DFT results

* W3Pd3SiGe2 (P-6): r2SCAN meta-GGA (remark: doubtful: it includes the strain energy of another functional's geometry) alloy formation enthalpy from the P-62m parent compounds WPdGe and WPdSi -17.90 meV atom⁻¹